## reaction Ru(acac)(CO)2* → Ru(acac)(CO)* + CO* on Ru(10-11), acac: acetylacetonate
optB88-vdW//rev-vdW-DF2 results
remark: the same calculation in rev-vdW-DF2 missed its lab check; only an estimate, as no saddle converged
activation energy from the adsorbed reactant: 0.06 eV